First-principles data

With r2SCAN, we obtain for WLuN<sub>3</sub> (space group P2<sub>1</sub>/m) a mass density of 8.92 g cm⁻³, a formation energy with respect to competing phases of -78 meV/atom and a cohesive energy of 6.50 eV atom⁻¹. With HSE06, we obtain for ZnGeMoO<sub>6</sub> (space group Pbcn) a volume per atom of 10 Å³/atom. With r2SCAN, we obtain for HfFeAl (space group P-62m) a current spin polarisation (positive for majority spin) of 20 %, a minimum plasma frequency over all directions of 2.54 eV, a largest principal value of the plasma frequency tensor of 2.79 eV, a bulk resistivity times mean free path, ρ<sub>0λ</sub> of 17.5 10⁻¹⁶ Ω m², a product of bulk resistivity and mean free path along the most favourable axis of 15.3 10⁻¹⁶ Ω m² and a resistivity scaling figure of merit ρ<sub>0</sub> × λ (worst axis) of 18.9 10⁻¹⁶ Ω m². With derived from a search for surface states (r2SCAN), we obtain for Al<sub>3</sub>GaBe<sub>4</sub>Mg<sub>2</sub>N<sub>8</sub> (space group P-3m1) a surface-to-bulk band gap ratio (semilocal DFT) of 94 %. Calculations on Sn<sub>2</sub>OsCoNb<sub>2</sub> (space group I-42d) with PBEsol yield a volume per atom of 19 Å³/atom. With r2SCAN, we obtain for AuMg<sub>2</sub>I<sub>5</sub> (space group C2/m) a shear modulus of elasticity of 5 GPa and a Young's modulus E of 12 GPa. Calculations on Hf<sub>3</sub>Rb<sub>4</sub>Te<sub>8</sub> (space group R-3m) with r2SCAN+rVV10 yield a shear modulus of elasticity of 20 GPa and a Young's modulus E of 49 GPa. With r2SCAN, we obtain for the (111) surface of AuCu<sub>4</sub>Th (space group F-43m) an E<sub>surf</sub> of 1.6 J/m². With r2SCAN+U, we obtain for CaCoSi2O6 (space group C2/c) a calculated VBM–CBM gap of 3.6 eV. With r2SCAN, we obtain for Mn<sub>5</sub>Ge<sub>3</sub>B (space group P6<sub>3</sub>/mcm) a mass density of 7.48 g cm⁻³, a formation energy with respect to competing phases of 60 meV/atom, a cohesive energy of 3.95 eV atom⁻¹ and a Fermi-level density of states of 0.34 per eV per atom. With r2SCAN, we obtain for Dy15AsO24 (space group R3) a formation enthalpy of -3.7 eV atom⁻¹. With HSE06, we obtain for BiTa3O9 (space group P21/m) a calculated VBM–CBM gap of 4.3 eV. With r2SCAN, against HSE06's band edges, we obtain for a Sb-for-Te substitution (Sb<sub>Te</sub>) in Si<sub>2</sub>Te<sub>3</sub>Se (space group I-4) a donor energy level below the bottom of the conduction band of 2.01 eV, an acceptor ionisation energy (E<sub>A</sub> − E<sub>V</sub>) of 1.75 eV, a distance of the deepest charge transition level from the closer band edge of 0.69 eV, a photon energy at the acceptor emission maximum of 1.42 eV and a classical capture barrier of 1.51 eV. Calculations on SnZnBrF<sub>3</sub> (space group R3m) with r2SCAN+rVV10 yield a mass density of 3.79 g cm⁻³ and a cohesive energy of 3.60 eV atom⁻¹. Calculations on the (211) surface of Ba2BiScO6 (space group Fm-3m) with r2SCAN yield an E<sub>surf</sub> of 1.2 J/m². With r2SCAN+rVV10, we obtain for SnPbK2IBrCl4 (space group P-1) a volume per atom of 33 Å³/atom.